First-principles data

amorphous InGaZnO4 of low density (5.53 g/cm³), In atom (bonded to 4 O; 3.78 Å from the defect) at interstitial H (charge -1; as a hydroxyl; nearest metals Zn at 2.5 Å, Zn at 2.5 Å, Zn at 2.7 Å, Zn at 3.2 Å and Zn at 3.6 Å) by DFT-r2SCAN (remark: such values missed their lab check, which had only other elements; a learned potential made the glass; it may ionize in a larger cell; metals trap two of the electrons, and in HSE06 such forms are almost never as stable as charge +1; includes a lasting rearrangement of the glass) → ¹¹⁵In NQCC (C_Q) -198 MHz, electric field gradient asymmetry parameter 0.39
amorphous SiO₂ with 4.1 OH/nm², band of the O-H stretch of hydrogen-bonded OH bonded to Si (one mode per cell) at the reacting site before the step O-H* + O-Hf(NEtMe)3* → (O)2Hf(NEtMe)2* + HNEtMe (earlier: Hf(NEtMe)4 binds at O-H and loses NEtMe as HNEtMe), supercell cross-section 1.5 nm² by DFT-PBEsol (remark: one small patch, and a learned potential made the glass) → d_avg of the bonds involved in the stretching mode 1.019 Å